Calculated properties

[a mean-field microkinetic model on r²SCAN+rVV10//rev-vdW-DF2 (worse than guessing on published processes)] thermal ALD of Pt on Pt(111) from Pt(CH3)2(cod), then chd, doses: 10 Pa for 2 s then 100 Pa for 10 s, with 5 s purges, chd: 1,3-cyclohexadiene, cod: 1,5-cyclooctadiene (remark: this model missed its lab check; the precursor already loosens a ligand as it lands; the model has no sink for the precursor's carbon, so any that stays limits growth; no growth of Pt; that may be false, as this functional puts deposition too far uphill): net GPC (Pt, 100 °C) = 0.00 atoms/nm²